First-principles data

| formula | space group | system | functional | remark | result |
|---|---|---|---|---|---|
| monoclinic HfZrO$_4$ | Pc | Cu substituting for Hf, total spin moment of 3 μB in the +2 charge state and 4 μB in the +1 charge state, with a metastable structure in the +1 charge state | HISS | the same atoms are lower as another defect; one charge is never the lowest (negative U); such values missed their lab check | reorganisation energy λ for q = +2, starting at the q = +1 equilibrium geometry 1.30 eV; Huang–Rhys factor S for relaxation in charge state +2 from the geometry of charge state +1 34; effective vibrational quantum ħΩ at charge +2 along the generalized coordinate Q between charge states +2 and +1 34 meV; reorganisation energy λ for q = +1, starting at the q = +2 equilibrium geometry 1.36 eV; Huang–Rhys factor S for relaxation in charge state +1 from the geometry of charge state +2 39; effective vibrational quantum ħΩ at charge +1 along the generalized coordinate Q between charge states +2 and +1 30 meV |
| alpha-quartz SiO$_2$ | P3$_2$21 | C substituting for O complexed with the H interstitial, overall spin moment 1 μB when the defect charge is 0, 0 μB when it is -1 | HISS | such values missed their lab check | reorganisation energy λ for q = 0, starting at the q = -1 equilibrium geometry 1.21 eV; Huang–Rhys factor S for relaxation in charge state 0 from the geometry of charge state -1 20; effective vibrational quantum ħΩ at charge 0 along the generalized coordinate Q between charge states 0 and -1 51 meV; reorganisation energy λ for q = -1, starting at the q = 0 equilibrium geometry 1.20 eV; Huang–Rhys factor S for relaxation in charge state -1 from the geometry of charge state 0 19; effective vibrational quantum ħΩ at charge -1 along the generalized coordinate Q between charge states 0 and -1 53 meV |
| 4H-SiC | - | Co interstitial, total spin moment of 2 μB in the +1 charge state and 1 μB in the 0 charge state, with a metastable structure in the 0 charge state | HISS | one charge is never the lowest (negative U); a lower electronic state was found; such values missed their lab check | reorganisation energy λ for q = +1, starting at the q = 0 equilibrium geometry 1.23 eV; reorganisation energy λ for q = 0, starting at the q = +1 equilibrium geometry 0.99 eV |
| β-Ga2O3 | C2/m | vacancy of O next to interstitial H, on the O site with 3 Ga neighbours at a mean 1.91 Å, net spin 0 μB at charge +3 and 1 μB at charge +2, in a metastable form at charge +3 | HISS | it has rearranged away from the named sites; one charge is never the lowest (negative U); the pair isn't bound at some charges; from an extrapolated curve; such values missed their lab check | reorganisation energy λ for q = +2, starting at the q = +3 equilibrium geometry 2.00 eV |